DFT results

r2SCAN+rVV10 run on individual Rh atom on the (211) surface of Mo (remark: the slab's magnetism may be an artefact) finished: adatom–Mo bond length (shortest) at the lowest-barrier diffusion transition state = 2.50 Å, height above the topmost atom of the clean surface at the saddle point of the lowest-barrier hop = 1.26 Å, Bader charge at the transition state for the most favourable hop = -0.66 e, absolute Hirshfeld spin moment of the adatom at the saddle point of the easiest hop = 0.02 μB